Simulation summary

- removal of one neutral fluorine atom from ScF<sub>3</sub>⁺ in vacuum to leave ScF<sub>2</sub>⁺: ωB97M-V//ωB97X-D3(BJ) (remark: not checked against measurements) dissociation energy at 0 K 0.77 eV
- gas-phase fragmentation of the TiCl(NH<sub>2</sub>)⁻ anion to Cl⁻ and neutral Ti(NH<sub>2</sub>): ωB97M-V//ωB97X-D3(BJ) (remark: not checked against measurements) dissociation energy at 0 K 2.38 eV
- loss of SiH<sub>3</sub> from gas-phase Ge(SiH<sub>3</sub>)<sub>2</sub>⁺ to form Ge(SiH<sub>3</sub>)⁺: ωB97M-V//ωB97X-D3(BJ) (remark: not checked against measurements) dissociation energy at 0 K 2.18 eV
- gas-phase dissociation SeH(SiMe3)⁻ (in loosely held pieces) → Se(SiMe3)⁻ + H: ωB97M-V//ωB97X-D3(BJ) (remark: not checked against measurements; the ion is at best metastable) dissociation energy at 0 K 0.26 eV
- cleavage of free ZnHF⁺ into ZnF and H with the charge retained on the H fragment: ωB97M-V//ωB97X-D3(BJ) (remark: not checked against measurements) dissociation energy at 0 K 4.68 eV
- the gas-phase dissociation MeCpH⁺ → C6H7⁺ (SMILES [CH2]C1=CC=CC1) + H, parent molecule: 1-methylcyclopentadiene: ωB97M-V//ωB97X-D3(BJ) (remark: not checked against measurements) dissociation energy at 0 K 2.53 eV
- MoH<sub>4</sub>⁻ formation by gas-phase elimination of atomic H from MoH<sub>5</sub>⁻: ωB97M-V//ωB97X-D3(BJ) (remark: not checked against measurements) dissociation energy at 0 K 2.40 eV
- gas-phase dissociation ZnCl2(OMe2)⁻ (in loosely held pieces) → ZnCl(OMe2) + Cl⁻: ωB97M-V//ωB97X-D3(BJ) (remark: not checked against measurements) dissociation energy at 0 K 1.72 eV
- gas-phase dissociation C2HF5⁻ (much stretched) → C2F5 + H⁻, parent molecule: pentafluoroethane: ωB97M-V//ωB97X-D3(BJ) (remark: not checked against measurements; the ion is at best metastable) dissociation energy at 0 K 2.78 eV
- gas-phase dissociation EtSH⁺ → CH3CHSH + H⁺, parent molecule: ethanethiol: ωB97M-V//ωB97X-D3(BJ) (remark: not checked against measurements) dissociation energy at 0 K 8.23 eV
- gas-phase dissociation ZnMe2(py)⁻ → ZnMe(py) + CH3⁻, py: pyridine: ωB97M-V//ωB97X-D3(BJ) (remark: not checked against measurements) dissociation energy at 0 K 3.36 eV
- the gas-phase dissociation SiF3(NHtBu)⁺ → SiF3 + NHtBu⁺ (rearranged): ωB97M-V//ωB97X-D3(BJ) (remark: not checked against measurements) dissociation energy at 0 K 0.64 eV
- HfCl<sub>3</sub>⁻ + GeH<sub>3</sub> dissociation channel of gas-phase Hf(GeH<sub>3</sub>)Cl<sub>3</sub>⁻: ωB97M-V//ωB97X-D3(BJ) (remark: not checked against measurements) dissociation energy at 0 K 2.70 eV
- cleavage of free GeCl<sub>2</sub>(PH<sub>3</sub>)⁺ into GeCl(PH<sub>3</sub>) and Cl with the charge retained on the Cl fragment: ωB97M-V//ωB97X-D3(BJ) (remark: not checked against measurements) dissociation energy at 0 K 8.27 eV
- gas-phase fragmentation of the ReO<sub>3</sub>Cl⁻ anion to Cl⁻ and neutral ReO<sub>3</sub>: ωB97M-V//ωB97X-D3(BJ) (remark: not checked against measurements) dissociation energy at 0 K 2.58 eV
- the gas-phase dissociation EtNH2⁺ → CH2NH2 + CH3⁺, parent molecule: ethylamine: ωB97M-V//ωB97X-D3(BJ) (remark: not checked against measurements) dissociation energy at 0 K 4.48 eV
- the gas-phase dissociation SbOBr3⁺ → SbBr3 + O⁺: ωB97M-V//ωB97X-D3(BJ) (remark: not checked against measurements) dissociation energy at 0 K 6.35 eV
- the gas-phase dissociation MoO2F2⁻ → MoO2F⁻ + F: ωB97M-V//ωB97X-D3(BJ) (remark: not checked against measurements) dissociation energy at 0 K 5.41 eV
- the gas-phase dissociation MoPhCl5⁻ → MoCl5⁻ + Ph: ωB97M-V//ωB97X-D3(BJ) (remark: not checked against measurements; far from the other functionals) dissociation energy at 0 K 0.85 eV
- cleavage of free SiHCl<sub>2</sub>Br⁺ into SiCl<sub>2</sub>Br and H with the charge retained on the H fragment: ωB97M-V//ωB97X-D3(BJ) (remark: not checked against measurements) dissociation energy at 0 K 6.59 eV
- gas-phase fragmentation reaction [Ru(NH<sub>2</sub>)<sub>2</sub>]⁺ → [NH<sub>2</sub>]⁺ + Ru(NH<sub>2</sub>): ωB97M-V//ωB97X-D3(BJ) (remark: not checked against measurements) dissociation energy at 0 K 6.88 eV
- gas-phase dissociation InBr3(py)⁻ → InBr3⁻ + pyridine, py: pyridine: ωB97M-V//ωB97X-D3(BJ) (remark: not checked against measurements) dissociation energy at 0 K 0.24 eV
- Re⁺ formation from Re(OH)⁺ via OH loss in the gas phase: ωB97M-V//ωB97X-D3(BJ) (remark: not checked against measurements; unsure, as CCSD(T) disagrees; includes a large, rough spin-orbit shift) dissociation energy at 0 K 3.57 eV
- gas-phase dissociation NbF4(NHMe)⁺ → NbF4⁺ + NHMe: ωB97M-V//ωB97X-D3(BJ) (remark: not checked against measurements; the ion is at best metastable) dissociation energy at 0 K 2.23 eV
- the gas-phase dissociation GeF3(NH2)⁺ → GeF2(NH2)⁺ + F: ωB97M-V//ωB97X-D3(BJ) (remark: not checked against measurements) dissociation energy at 0 K 3.02 eV
- the gas-phase dissociation CH2SH⁺ → CH2⁺ + SH, parent molecule: sulfanylmethyl radical: ωB97M-V//ωB97X-D3(BJ) (remark: not checked against measurements) dissociation energy at 0 K 6.63 eV
- gas-phase dissociation ScCl2(NHMe)⁺ → ScCl(NHMe) + Cl⁺: ωB97M-V//ωB97X-D3(BJ) (remark: not checked against measurements) dissociation energy at 0 K 9.67 eV
- gas-phase fragmentation reaction [BH<sub>3</sub>(AsH<sub>3</sub>)]⁺ → [AsH<sub>3</sub>]⁺ + BH<sub>3</sub>: ωB97M-V//ωB97X-D3(BJ) (remark: not checked against measurements) dissociation energy at 0 K 0.80 eV
- BFCl⁻ formation by gas-phase elimination of atomic F from BF<sub>2</sub>Cl⁻: ωB97M-V//ωB97X-D3(BJ) (remark: not checked against measurements; the ion is at best metastable) dissociation energy at 0 K 5.56 eV
- gas-phase dissociation SiF3(acac)⁻ → SiF2(acac)⁻ + F, acac: acetylacetonato: ωB97M-V//ωB97X-D3(BJ) (remark: not checked against measurements) dissociation energy at 0 K 5.83 eV
- gas-phase dissociation SiCpCl3⁺ → SiCpCl2⁺ + Cl: ωB97M-V//ωB97X-D3(BJ) (remark: not checked against measurements) dissociation energy at 0 K 2.80 eV
- reaction AlCl₃(CO)⁺(g) → AlCl₃⁺(g) + CO(g): ωB97M-V//ωB97X-D3(BJ) (remark: not checked against measurements) dissociation energy at 0 K 1.01 eV